First-principles data

compound, symmetry, system, theory, remark, result
antipolar o-ZrO2 (Pbca) containing 6.25% Gd and 3.12% Ce on a cation basis plus compensating V_O on 1.56% of the O sublattice, -, "fully relaxed, single Zr29Gd2CeO63 SQS", LDA, not checked against measurements, "smallest pseudocubic lattice constant 5.029 angstrom; pseudocubic lattice parameter b_pc, with a_pc ≤ b_pc ≤ c_pc 5.084 angstrom; longest pseudocubic lattice parameter 5.229 angstrom"
cyclo[CH2CH2CH2CH2CH2CH2CH2CH2] adsorbed on Si-terminated IrSi(011) (axes b < a < c), -, -, rev-vdW-DF2, this method missed its lab check on binding energies, "harmonic ΔG_ads at 200 °C, 10 Pa 0.58 eV; harmonic ΔG_ads at 300 °C, 10 Pa 0.82 eV; harmonic ΔG_ads at 400 °C, 10 Pa 1.06 eV"
the aqueous oxidation of the Si-H bond of Si(GeH3)(OH)2-H (a cluster model of SiGe) by H2O2, -, "3 further explicit waters, etchant at 1 mol/L, multistep oxidation", r2SCAN-D4/SMD//B3LYP-D4, this method missed its lab check; the change with temperature is unreliable, per-bond log10 TST rate (rate in s⁻¹) for 1 M etchant at T = 80 °C 1.9
single Rh adatom on suspended graphene containing a triple vacancy, -, in its adsorbed configuration, r2SCAN+rVV10, -, Bader charge on the Rh atom 0.63 e; Rh magnetic moment (Hirshfeld) 0.30 Bohr magnetons; net spin moment 1 Bohr magnetons; d_min(Rh–C) 2.00 angstrom
"hydroxylated α-Al2O3(0001), with 15.3 bridging OH per nm²", -, "reaction O-H* + AlBr3 → O-AlBr2* + HBr (first ligand exchange), 1.37 nm² cell", r2SCAN+rVV10, -, Al-O bond length of the newly formed bond in the product 1.77 angstrom
tetragonal ZrCo2Si2, I4/mmm, geometry optimized at the r²SCAN level, PBEsol + Boltzmann transport with a constant mean free path, the same calculation in r2SCAN missed its lab check, "ordinary Hall effect (OHE) coefficient in a weak a-axis magnetic field at 295 K (negative for electrons) 0.507 ×10⁻¹⁰ m³/C; ordinary weak-field Hall coefficient at 295 K with the field along the c axis (negative for electron-like carriers) -0.414 ×10⁻¹⁰ m³/C; low-field ordinary Hall constant at 295 K, averaged over field directions (positive if hole-like) 0.200 ×10⁻¹⁰ m³/C"
cubic Mo, Im-3m, "Mg-vacancy complex (Mg(Mo)–V(Mo)), minimum-energy geometry along the jump path", PBEsol, a rival form or path lies close; this method missed its lab check, "lowest eigenvalue of the elastic dipole tensor (positive for lattice expansion) -10.6 eV; intermediate principal elastic dipole component (sign convention: positive = expansive) -6.4 eV; elastic dipole tensor, max. principal value (> 0 for expansion) -6.4 eV"
pair of neutral Si and Nb atoms in vacuum, -, "lowest state found, E(AB) − E(A) − E(B)", scalar-relativistic LDA, not checked against measurements, interatomic potential at 0.2 Å 10537.7 eV; interatomic potential at 0.25 Å 6458.3 eV; interatomic potential at 0.3 Å 4208.9 eV; interatomic potential at 0.35 Å 2901.0 eV; interatomic potential at 0.4 Å 2088.9 eV; interatomic potential at 0.45 Å 1525.7 eV
amorphous Ga-Zn oxide (Ga:Zn = 1:1), -, "Ga atom (neighbours O at 1.83, 1.83, 1.84 and 1.87 Å; nearest metal Zn at 3.10 Å; 2.27 Å from the defect) at interstitial H (charge +1; as a hydroxyl; nearest metals Ga at 2.3 Å, Zn at 2.3 Å, Ga at 2.4 Å, Ga at 2.6 Å and Zn at 2.8 Å)", r2SCAN, such values missed their lab check; a learned potential made the glass, quadrupole interaction constant C_Q of the ⁷¹Ga nucleus 4.7 MHz; asymmetry parameter η of the electric field gradient tensor 0.63
single interstitial Sc atom in a-InGaZnO4, -, "q = +3 e, averaged over the simulation cells", PBEsol on r2SCAN geometries, not checked against measurements; a learned potential made the glass; a lower path may be missing, overall barrier to travel 10 Å from the most stable position 2.88 eV
4H-SiC, -, "substitutional Ni on the Si site (Ni(Si)), 4H structure, defect on Si_h with net charge -1 and 3 unpaired electrons, carrier scattering not included, 1e20 defects per cm³, mean over crystal directions", r2SCAN + T-matrix and Boltzmann transport, this method missed its lab check on dopants that give free carriers; the defect's scattering is probably a little low; leaves out scattering by the defect's spin or reorientation, relative decrease in lattice thermal conductivity κ_L at room temperature 49 %; added lattice thermal resistivity Δ(1/κ_L) at room temperature 2.2 m K/kW
gaseous Se(NMe2)(OH)⁻, -, "doublet, anion of: (dimethylamido)(hydroxo)selenium", ωB97X-D3(BJ), -, r(Se-N) 1.974 angstrom; r(Se-O) 2.096 angstrom; bond angle ∠(N–Se–O) 153 °
amorphous gallium zinc oxide with an atomic Ga:Zn ratio of 1:5, -, "Zn atom (bonded to 4 O; 3.75 Å from the defect) at an O vacancy (charge 0; the missing O was bonded to 4 Zn; nearest metals Zn at 1.6 Å, Zn at 1.7 Å, Zn at 1.7 Å, Zn at 1.9 Å and Zn at 3.7 Å)", HSE06 on r2SCAN geometries, such values missed their lab check; a learned potential made the glass, C_Q(⁶⁷Zn) -16.0 MHz
α-cristobalite SiO2(101) with 4.9 single silanols per nm², -, "reaction O-Si(SiCl3)Cl2* + H2O + H2O → O-Si(SiCl3)Cl(OH)* + HCl + H2O (co-reactant's ligand exchange; following O-H* + Si2Cl6 → O-Si(SiCl3)Cl2* + HCl; the grafted Si is bonded to one O of the surface; SiCl3 = trichlorosilyl), 1.63 nm² cell", ωB97M-V//r2SCAN+rVV10 with a CCSD(T) cluster correction, not checked against measurements, "ΔE_coads, both molecules before reaction, negative means bound -1.09 eV; reaction energy from separated reactants to separated products 0.03 eV; energy of the adsorbed products relative to the separated reactants, before desorption -0.65 eV; E_des (both gaseous products together) 0.68 eV"
SiH(OH2)⁺ + H + 2e⁻ channel in electron ionization of gaseous SiH2(OH2), -, -, B2GP-PLYP-D3(BJ)//ωB97X-D3(BJ), not checked against measurements, 0 K thermochemical limit for the reaction 9.53 eV
"Ir(111), with a quarter layer of O in fcc hollows (2×2)", -, "surface Ir atom (bonded to H and 9 Ir; 1.2 Å below the adsorbate-free surface's top heavy atom) beside the adsorbed product of the step Pt(MeCp)Me3 → C9H15Pt* + H* (Pt(MeCp)Me3 dissociates at a C-H bond of the ring's methyl), coverage 0.98 per nm²", r2SCAN+rVV10, the product may have lower forms, bond distance R(Ir–H) 1.59 angstrom; smallest bonded Ir–Ir distance 2.70 angstrom; longest Ir–Ir bond 2.74 angstrom
clean Si(001)-2×1, -, "reaction SiH4(g) → SiH3* + H* (dissociative adsorption) at neighbouring atoms of two dimers in one row (bare Ge and bare Ge), 2.36 nm² cell", HSE06-D3(BJ)//r2SCAN+rVV10, not checked against measurements, adsorption energy before reaction (negative if bound) -0.49 eV
low-density amorphous structure of InGaZnO4 at 5.53 grams per cubic centimetre, -, "In atom (bonded to 5 O; to 6 O without the defect; 2.23 Å from the defect) at an O vacancy (charge +2; the missing O was bonded to 3 In and 1 Zn; nearest metals In at 2.2 Å, In at 2.4 Å, In at 2.8 Å, In at 3.3 Å and Zn at 3.5 Å)", r2SCAN, "not checked against measurements; a learned potential made the glass; includes a lasting rearrangement of the glass; without the cell's charged background, about 0.2 eV higher per unit of positive charge; with the core hole its sign may differ", initial-state In 1s binding energy relative to the average for indium in the defect-free film 0.38 eV; defect-induced initial-state shift in the In 1s binding energy of the same atom 0.25 eV
Ti(HCl)CpNCl adsorbed on N/Ti-terminated TiN(100), -, -, rev-vdW-DF2, "some starts fell apart, so it may be short-lived", "shortest Ti_ads–Ti_surf distance 3.22 angstrom; shortest Cl–Ti bond length between adsorbate and surface 2.68 angstrom; shortest N–Ti bond length between adsorbate and surface 1.85 angstrom; length of the longest Ti-C bond within the adsorbed species 2.47 angstrom; r_max(C–C), adsorbate-internal bonds 1.43 angstrom; length of the longest Ti-Cl bond within the adsorbed species 2.66 angstrom"
an O vacancy near the interface of HfO2/SiO2 on Si(001), -, "0.1 Å into the amorphous SiO2 from interface 1, the upper (001) face of Si against SiO2, at a site bonded to 2 Si", HISS, one site in one model; one charge is only metastable; the same calculation in HSE06 missed its lab check, 0/-1 CTL with respect to the VBM of Si 3.49 eV; 0/-2 CTL with respect to the VBM of Si 2.69 eV; -1/-2 CTL with respect to the VBM of Si 1.89 eV
a-HfO2 slab with 6.7 surface OH per nm², -, "reaction [C4H9S]* + HfI4 → I* + [C4H9S]HfI3 at a full inhibitor layer of butanethiol (bound by BuSH + OH* → C4H9S* + H2O; 3.3 per nm²), surface cell area 1.19 nm²", HSE06-D3(BJ)//r2SCAN+rVV10, "not checked against measurements; from a constrained structure, not a true saddle; one patch of a glass that a learned potential made", transition-state energy referenced to the reactants at infinite separation -0.98 eV; reaction barrier from the adsorbed state 0.71 eV
appearance of Cl⁺ from gaseous GaCl3(NH3) under electron impact (co-products: GaCl2(NH3) + 2 e⁻), -, -, ωB97M-V//ωB97X-D3(BJ), not checked against measurements, 0 K thermochemical limit for the reaction 17.47 eV
gas-phase dissociative ionization e⁻ + MeSH → SMe⁺ + H + 2 e⁻, -, parent molecule: methanethiol, ωB97M-V//ωB97X-D3(BJ), not checked against measurements, 0 K thermochemical limit for the reaction 12.86 eV
cubic Fe, Im-3m, "bound vacancy–carbon pair, ferromagnetic, C coordinated by 5 Fe, including the vacancy formation energy, referenced to CH4 with H2 released", r2SCAN on rescaled RPBE geometries, not checked against measurements; this functional tends to overestimate metals' moments, heat of solution without zero-point correction 3.64 eV; energy of solution E_sol corrected for zero-point vibrations using RPBE frequencies 3.06 eV
monoclinic BiSbTe3, P2/m, "substitutional Zr on the Bi site (Zr(Bi)), atomically ordered alloy", DD-RSH-CAM, -, minimum Zr–Te interatomic distance in charge state +1 2.92 angstrom; Zr dopant offset from the lattice site at q = +1 0.23 angstrom
CoSi2, Fm-3m, Co vacancy, r2SCAN + dilute-defect thermodynamics, this method missed its lab check on diffusion in compounds, "apparent defect formation energy at 300 °C, stoichiometric composition 0.82 eV; E_f^eff (300 °C, 0.2 at.% excess Co) 1.44 eV; E_f^eff (300 °C, 0.2 at.% excess Si) 0.43 eV"
appearance of H⁺ from gaseous P(O)H under electron impact (co-products: PO + 2 e⁻), -, -, ωB97M-V//ωB97X-D3(BJ), not checked against measurements, 0 K thermochemical limit for the reaction 16.26 eV
bare Cu(111) surface, -, "N atom (in C2H6N; bonded to 2 C, and to 2 Cu of the surface) of the adsorbed product of the step SiMe3* → SiMe2* + Me* (earlier: SiMe3(NMe2) dissociates at its bond to NMe2), areal coverage of 1.14 per square nanometer", RPBE ΔSCF on r2SCAN+rVV10 geometries, not checked against measurements; the product may have lower forms, "N 1s core-electron binding energy shift (ΔCEBE) from N with 2 C and one Si as bonded neighbours in an isolated DMATMS molecule, adsorbate-free work function added -1.33 eV"
pair of neutral Tc and Bi atoms in vacuum, -, "lowest electronic state found, head-on collision, vs. center-of-mass energy", scalar-relativistic CCSD(T), "not checked against measurements; lacks spin-orbit coupling, which matters here", classical turning point at 1 eV 2.078 angstrom; classical turning point at 3 eV 1.978 angstrom; classical turning point at 100 eV 1.273 angstrom
missing O atom near the interface of a SiO2 film on GaN(1-100), -, "in a-SiO2, 3.5 Å from interface 2, site bonded to 2 Si, E_F at the GaN VBM, referenced to molecular O2", HISS, one site in one model; not checked against measurements, formation energy (q = +2) 1.33 eV; formation energy (q = +1) 4.34 eV; formation energy (q = 0) 6.47 eV
TaSi2, P6222, interstitial Si, r2SCAN, not checked against measurements, "migration volume in the basal plane -1.8 Å^3; in-plane attempt frequency ν* (Vineyard), basal plane 30 THz; modulus of the saddle-point imaginary phonon frequency for migration perpendicular to the c axis 1.2 THz"
"NH2/NH-terminated β-Si3N4(0001) (6.0 NH2 nm⁻², 6.0 NH nm⁻²)", -, "band of the N-H stretch of hydrogen-bonded NH bonded to Hf and Si (one mode per cell) at the reacting site after the step N-H* + Hf(MeCp)2Me(OMe) → N-Hf(MeCp)2(OMe)* + CH4, 1.5 nm² surface cell", rev-vdW-DF2, such values missed their lab check in r2SCAN+rVV10; the product may have lower forms, harmonic normal-mode frequency 3200 cm-1